crystal & symmetry & system & method & nearest-neighbour Ar–Te distance, charge state 0 [Å] \\
\hline
BiSbTe3 & P2/m & interstitial Ar atom (Ar_{i}), ordered phase of the alloy & DD-RSH-CAM & 3.18 \\